Calculated properties

rev-vdW-DF2 predicts that the band of the antisymmetric Si-C stretch of CH3 bonded to Si (mixed with the rock of CH3 bonded to Si; 2 modes per cell) at the reacting site after the step N-H* + SiMe3(NMe2) → N-SiMe3* + HNMe2 on Si(100)-(2×1), with one NH2 and one H on each dimer, and every NH2 on the same side of the row (1.2 nm² cell) (remark: not checked against measurements; the product may have lower forms) has an IR band intensity per simulation cell (electric field along the surface normal) of 0.9 km/mol.
DFT (PBEsol) gives the band of the O-H stretch of hydrogen-bonded OH bonded to Hf and Si (one mode per cell) at the reacting site before the step O-HfCl3* + NH3 → O-HfCl2(NH2)* + HCl (earlier: HfCl4 binds at O-H and loses Cl as HCl) on hydroxylated α-cristobalite SiO<sub>2</sub>(101) (single silanols, 4.9 OH/nm²) (in-plane cell area of 1.6 nm²) (remark: not checked against measurements) an IR band intensity per simulation cell (electric field along the surface normal) of 4.0 km/mol.